Simulation summary

* ZnO, As atom occupying an O lattice site, charge state q = 0, spin S = 1/2, defect density 1×10²⁰ cm⁻³, relaxation time approximation at 300 K: r2SCAN + T-matrix and Boltzmann transport (remark: this method missed its lab check; leaves out scattering by the defect's spin or reorientation) phonon frequency (below which 50% of the heat is carried) 2.6 THz, phonon mean free path (below which 50% of the heat is carried) 42 nm
* 4H-SiC [P63mc], Gd on Si's site, 4H polytype, quasi-cubic (k) Si site, charge -1, no free-carrier scattering, 1e20 defects/cm³, 300 K, relaxation-time approximation: PBEsol (partly with r2SCAN force constants) + T-matrix and Boltzmann transport (remark: the same calculation in r2SCAN missed its lab check on dopants that give free carriers; the defect's scattering is probably a little low; from a small supercell, whose images affect the defect strongly) phonon frequency (below which 50% of the heat is carried) 5.7 THz, phonon mean free path (below which 50% of the heat is carried) 87 nm
* bixbyite In$_{2}$O$_{3}$ [Ia$\bar{3}$, No. 206], Hf atom occupying an In lattice site, 1 × 10²⁰ cm⁻³ defects in the +1 charge state on C2 indium sites, relaxation time approximation at 300 K, excluding phonon scattering by free carriers: HSE06 (partly with r2SCAN force constants) + T-matrix and Boltzmann transport (remark: the same calculation in r2SCAN missed its lab check on dopants that give free carriers; the defect's scattering is probably a little low) phonon frequency (below which 50% of the heat is carried) 1.5 THz, phonon mean free path (below which 50% of the heat is carried) 120 nm
* sapphire (Al$_{2}$O$_{3}$), Na interstitial, BTE-RTA, T = 300 K, q = +1, n$_{def}$ = 1e20 cm⁻³, carrier-phonon scattering not included: HSE06 (partly with r2SCAN force constants) + T-matrix and Boltzmann transport (remark: the same calculation in r2SCAN missed its lab check on dopants that give free carriers; the defect's scattering is probably a little low) phonon frequency (below which 50% of the heat is carried) 4.4 THz, phonon mean free path (below which 50% of the heat is carried) 63 nm